Simulation summary

We ran r²SCAN+SOC on a neutral H interstitial in RhZn15 [P312] (48-atom cell, Rh-rich) (remark: doubtful: it includes the strain energy of another functional's geometry) and found that its E_f is 0.8 eV.